{"compound": "orthorhombic TlUSbO6", "space_group": "Imma", "method": "r²SCAN shifted to the HSE06 gap", "onset of direct absorption at 1 per μm [eV]": 4.01, "computed onset above band gap [eV]": 0.66, "onset of direct absorption at 10 per μm [eV]": 4.19, "direct absorption at 589 nm [per μm]": 0.00, "efficiency of an ideal solar cell 0.5 μm thick by direct absorption [%]": 0.2}
{"compound": "hexagonal Ce3CuGeS7", "space_group": "P63", "method": "r²SCAN shifted to the HSE06 gap", "onset of direct absorption at 1 per μm [eV]": 2.88, "computed onset above band gap [eV]": 0.24, "onset of direct absorption at 10 per μm [eV]": 4.12, "direct absorption at 589 nm [per μm]": 0.00, "efficiency of an ideal solar cell 0.5 μm thick by direct absorption [%]": 4.5}
{"compound": "FeH2P3O10", "space_group": "P21/c", "method": "r²SCAN+U shifted to the HSE06 gap", "onset of direct absorption at 1 per μm [eV]": 4.42, "computed onset above band gap [eV]": 0.01, "onset of direct absorption at 10 per μm [eV]": 4.48, "direct absorption at 589 nm [per μm]": 0.00, "efficiency of an ideal solar cell 0.5 μm thick by direct absorption [%]": 0.0}
{"compound": "rhombohedral BiScIn2O6", "space_group": "R3", "method": "r²SCAN shifted to the HSE06 gap", "onset of direct absorption at 1 per μm [eV]": 3.96, "computed onset above band gap [eV]": 0.15, "onset of direct absorption at 10 per μm [eV]": 4.10, "direct absorption at 589 nm [per μm]": 0.00, "efficiency of an ideal solar cell 0.5 μm thick by direct absorption [%]": 0.0}
{"compound": "rhombohedral Cs2RbAl3F12", "space_group": "R-3m", "method": "r²SCAN shifted to the HSE06 gap", "onset of direct absorption at 1 per μm [eV]": 9.39, "computed onset above band gap [eV]": 0.10, "onset of direct absorption at 10 per μm [eV]": 10.60, "direct absorption at 589 nm [per μm]": 0.00, "efficiency of an ideal solar cell 0.5 μm thick by direct absorption [%]": 0.0}
{"compound": "barite-type lead sulfate", "method": "r²SCAN shifted to the HSE06 gap + SOC", "onset of direct absorption at 1 per μm [eV]": 5.33, "computed onset above band gap [eV]": 0.29, "onset of direct absorption at 10 per μm [eV]": 5.57, "direct absorption at 589 nm [per μm]": 0.00, "efficiency of an ideal solar cell 0.5 μm thick by direct absorption [%]": 0.0}
{"compound": "rhombohedral RbBiBe2F8", "space_group": "R32", "method": "r²SCAN shifted to the HSE06 gap + SOC", "onset of direct absorption at 1 per μm [eV]": 6.00, "computed onset above band gap [eV]": 0.00, "onset of direct absorption at 10 per μm [eV]": 6.00, "direct absorption at 589 nm [per μm]": 0.00, "efficiency of an ideal solar cell 0.5 μm thick by direct absorption [%]": 0.0}
{"compound": "trigonal SrHfTeO6", "space_group": "P-31c", "method": "r²SCAN shifted to the HSE06 gap", "onset of direct absorption at 1 per μm [eV]": 5.38, "computed onset above band gap [eV]": 0.54, "onset of direct absorption at 10 per μm [eV]": 5.83, "direct absorption at 589 nm [per μm]": 0.00, "efficiency of an ideal solar cell 0.5 μm thick by direct absorption [%]": 0.0}
{"compound": "orthorhombic LiCaTa2O6F", "space_group": "Imma", "method": "r²SCAN shifted to the HSE06 gap", "onset of direct absorption at 1 per μm [eV]": 5.73, "computed onset above band gap [eV]": 0.39, "onset of direct absorption at 10 per μm [eV]": 5.90, "direct absorption at 589 nm [per μm]": 0.00, "efficiency of an ideal solar cell 0.5 μm thick by direct absorption [%]": 0.0}
{"compound": "CuAu-ordered Ga0.5Al0.5N", "method": "r²SCAN shifted to the HSE06 gap", "onset of direct absorption at 1 per μm [eV]": 4.19, "computed onset above band gap [eV]": 0.02, "onset of direct absorption at 10 per μm [eV]": 5.01, "direct absorption at 589 nm [per μm]": 0.00, "efficiency of an ideal solar cell 0.5 μm thick by direct absorption [%]": 0.0}
{"compound": "Cs2VF6", "space_group": "Immm", "method": "r²SCAN+U shifted to the HSE06 gap", "onset of direct absorption at 1 per μm [eV]": 6.27, "computed onset above band gap [eV]": 2.95, "onset of direct absorption at 10 per μm [eV]": 6.52, "direct absorption at 589 nm [per μm]": 0.00, "efficiency of an ideal solar cell 0.5 μm thick by direct absorption [%]": 0.2}
{"compound": "trigonal CsZnCrCl6", "space_group": "P312", "method": "r²SCAN+U+rVV10 shifted to the HSE06 gap", "onset of direct absorption at 1 per μm [eV]": 4.29, "computed onset above band gap [eV]": 0.05, "onset of direct absorption at 10 per μm [eV]": 4.49, "direct absorption at 589 nm [per μm]": 0.00, "efficiency of an ideal solar cell 0.5 μm thick by direct absorption [%]": 0.0}
{"compound": "orthorhombic Yb3B5O12", "space_group": "Pmna", "method": "r²SCAN shifted to the HSE06 gap", "onset of direct absorption at 1 per μm [eV]": 4.41, "computed onset above band gap [eV]": 0.02, "onset of direct absorption at 10 per μm [eV]": 4.75, "direct absorption at 589 nm [per μm]": 0.00, "efficiency of an ideal solar cell 0.5 μm thick by direct absorption [%]": 0.0}
{"compound": "orthorhombic BaSrZnO3", "space_group": "Cmcm", "method": "r²SCAN shifted to the HSE06 gap", "onset of direct absorption at 1 per μm [eV]": 3.84, "computed onset above band gap [eV]": 0.03, "onset of direct absorption at 10 per μm [eV]": 4.96, "direct absorption at 589 nm [per μm]": 0.00, "efficiency of an ideal solar cell 0.5 μm thick by direct absorption [%]": 0.2}
{"compound": "C14H10N4", "space_group": "P21/c", "method": "r²SCAN+rVV10 shifted to the HSE06 gap", "onset of direct absorption at 1 per μm [eV]": 5.17, "computed onset above band gap [eV]": 0.05, "onset of direct absorption at 10 per μm [eV]": 5.46, "direct absorption at 589 nm [per μm]": 0.00, "efficiency of an ideal solar cell 0.5 μm thick by direct absorption [%]": 0.0}
{"compound": "C8H10FNO4", "space_group": "C2", "method": "r²SCAN+rVV10 shifted to the HSE06 gap", "onset of direct absorption at 1 per μm [eV]": 6.28, "computed onset above band gap [eV]": 0.12, "onset of direct absorption at 10 per μm [eV]": 6.39, "direct absorption at 589 nm [per μm]": 0.00, "efficiency of an ideal solar cell 0.5 μm thick by direct absorption [%]": 0.0}
{"compound": "monoclinic Na3OsO4", "space_group": "P2/c", "method": "r²SCAN shifted to the HSE06 gap", "onset of direct absorption at 1 per μm [eV]": 2.85, "computed onset above band gap [eV]": 0.06, "onset of direct absorption at 10 per μm [eV]": 2.89, "direct absorption at 589 nm [per μm]": 0.00, "efficiency of an ideal solar cell 0.5 μm thick by direct absorption [%]": 6.1}
{"compound": "KBe2GaF8", "space_group": "C2/m", "method": "r²SCAN shifted to the HSE06 gap", "onset of direct absorption at 1 per μm [eV]": 8.77, "computed onset above band gap [eV]": 0.15, "onset of direct absorption at 10 per μm [eV]": 9.99, "direct absorption at 589 nm [per μm]": 0.00, "efficiency of an ideal solar cell 0.5 μm thick by direct absorption [%]": 0.0}
{"compound": "LiSr2PuO6", "space_group": "P21/c", "method": "r²SCAN shifted to the HSE06 gap", "onset of direct absorption at 1 per μm [eV]": 3.48, "computed onset above band gap [eV]": 0.09, "onset of direct absorption at 10 per μm [eV]": 3.63, "direct absorption at 589 nm [per μm]": 0.00, "efficiency of an ideal solar cell 0.5 μm thick by direct absorption [%]": 1.3}
{"compound": "monoclinic LiAg(NO3)2", "space_group": "C2/c", "method": "r²SCAN shifted to the HSE06 gap", "onset of direct absorption at 1 per μm [eV]": 3.94, "computed onset above band gap [eV]": 0.39, "onset of direct absorption at 10 per μm [eV]": 4.35, "direct absorption at 589 nm [per μm]": 0.00, "efficiency of an ideal solar cell 0.5 μm thick by direct absorption [%]": 0.1}
{"compound": "tetragonal Ra2InO3Br", "space_group": "P4/nmm", "method": "r²SCAN shifted to the HSE06 gap", "onset of direct absorption at 1 per μm [eV]": 3.40, "computed onset above band gap [eV]": 0.54, "onset of direct absorption at 10 per μm [eV]": 4.15, "direct absorption at 589 nm [per μm]": 0.00, "efficiency of an ideal solar cell 0.5 μm thick by direct absorption [%]": 1.4}
{"compound": "monoclinic C16H12BrN", "space_group": "C2", "method": "r²SCAN+rVV10 shifted to the HSE06 gap", "onset of direct absorption at 1 per μm [eV]": 4.78, "computed onset above band gap [eV]": 0.05, "onset of direct absorption at 10 per μm [eV]": 4.86, "direct absorption at 589 nm [per μm]": 0.00, "efficiency of an ideal solar cell 0.5 μm thick by direct absorption [%]": 0.0}
{"compound": "monoclinic lanthanum beryllate", "space_group": "C2/c", "method": "r²SCAN shifted to the HSE06 gap", "onset of direct absorption at 1 per μm [eV]": 5.84, "computed onset above band gap [eV]": 0.17, "onset of direct absorption at 10 per μm [eV]": 6.41, "direct absorption at 589 nm [per μm]": 0.00, "efficiency of an ideal solar cell 0.5 μm thick by direct absorption [%]": 0.0}
{"compound": "triclinic BaCu2SiSeS3", "space_group": "P1", "method": "r²SCAN shifted to the HSE06 gap", "onset of direct absorption at 1 per μm [eV]": 3.01, "computed onset above band gap [eV]": 0.24, "onset of direct absorption at 10 per μm [eV]": 3.76, "direct absorption at 589 nm [per μm]": 0.00, "efficiency of an ideal solar cell 0.5 μm thick by direct absorption [%]": 4.2}
{"compound": "Rb3Na3CaBr8", "space_group": "R-3m", "method": "r²SCAN+rVV10 shifted to the HSE06 gap", "onset of direct absorption at 1 per μm [eV]": 5.53, "computed onset above band gap [eV]": 0.03, "onset of direct absorption at 10 per μm [eV]": 6.38, "direct absorption at 589 nm [per μm]": 0.00, "efficiency of an ideal solar cell 0.5 μm thick by direct absorption [%]": 0.0}
{"compound": "C12H10Cl3NO3S", "space_group": "P21/m", "method": "r²SCAN+rVV10 shifted to the HSE06 gap", "onset of direct absorption at 1 per μm [eV]": 4.92, "computed onset above band gap [eV]": 0.11, "onset of direct absorption at 10 per μm [eV]": 5.01, "direct absorption at 589 nm [per μm]": 0.00, "efficiency of an ideal solar cell 0.5 μm thick by direct absorption [%]": 0.0}
{"compound": "orthorhombic Ca(AsF3)(AsF6)2", "space_group": "P212121", "method": "r²SCAN shifted to the HSE06 gap", "onset of direct absorption at 1 per μm [eV]": 7.28, "computed onset above band gap [eV]": 0.08, "onset of direct absorption at 10 per μm [eV]": 7.35, "direct absorption at 589 nm [per μm]": 0.00, "efficiency of an ideal solar cell 0.5 μm thick by direct absorption [%]": 0.0}
{"compound": "orthorhombic LaB2O4F", "space_group": "Pbca", "method": "r²SCAN shifted to the HSE06 gap", "onset of direct absorption at 1 per μm [eV]": 7.71, "computed onset above band gap [eV]": 0.06, "onset of direct absorption at 10 per μm [eV]": 7.85, "direct absorption at 589 nm [per μm]": 0.00, "efficiency of an ideal solar cell 0.5 μm thick by direct absorption [%]": 0.0}
{"compound": "(H3O)Nd(SO4)2", "space_group": "P21/c", "method": "r²SCAN+rVV10 shifted to the HSE06 gap", "remark": "4f levels left out", "onset of direct absorption at 1 per μm [eV]": 7.63, "computed onset above band gap [eV]": 0.07, "onset of direct absorption at 10 per μm [eV]": 8.03, "direct absorption at 589 nm [per μm]": 0.00, "efficiency of an ideal solar cell 0.5 μm thick by direct absorption [%]": 0.0}
{"compound": "alpha-sodium aluminate", "method": "r²SCAN shifted to the HSE06 gap", "onset of direct absorption at 1 per μm [eV]": 6.87, "computed onset above band gap [eV]": 0.01, "onset of direct absorption at 10 per μm [eV]": 7.29, "direct absorption at 589 nm [per μm]": 0.00, "efficiency of an ideal solar cell 0.5 μm thick by direct absorption [%]": 0.0}
{"compound": "trigonal TlErCdCl6", "space_group": "P-31c", "method": "r²SCAN+rVV10 shifted to the HSE06 gap", "remark": "4f levels left out", "onset of direct absorption at 1 per μm [eV]": 5.00, "computed onset above band gap [eV]": 0.29, "onset of direct absorption at 10 per μm [eV]": 5.79, "direct absorption at 589 nm [per μm]": 0.00, "efficiency of an ideal solar cell 0.5 μm thick by direct absorption [%]": 0.0}
{"compound": "hexagonal Na6CaO4", "space_group": "P63mc", "method": "r²SCAN shifted to the HSE06 gap", "onset of direct absorption at 1 per μm [eV]": 3.77, "computed onset above band gap [eV]": 0.16, "onset of direct absorption at 10 per μm [eV]": 4.22, "direct absorption at 589 nm [per μm]": 0.00, "efficiency of an ideal solar cell 0.5 μm thick by direct absorption [%]": 0.3}